compound & space group & functional & result \\
\hline
Ni1 Pd1 V1 & #187 & r2SCAN & mean atomic volume 13 Å³ per atom \\
Ag2 Sb1 & #225 & MACE-MPA-0 (machine-learned potential) & aggregate compressional wave velocity VP 2.871 km s⁻¹; shear sound speed (polycrystalline) 0.928 km s⁻¹; Debye temperature from elastic constants 109.3 K \\